{"compound": "Mg at the Σ3 [1-10] symmetric tilt grain boundary with (111) boundary plane in bcc Mo", "system": "substituting for Mo, 1.45 solute atoms per nm²", "method": "PBEsol + Landauer transport", "remark": "the same calculation in r2SCAN missed its lab check on pure metals' clean boundaries; may not be converged", "additional specific resistance due to the solute [fΩ m²]": 0.026, "RA product [fΩ m²]": 0.798, "R̄ [%]": 50.0, "ballistic Landauer conductance per unit area [×10¹⁵ S/m²]": 0.6264}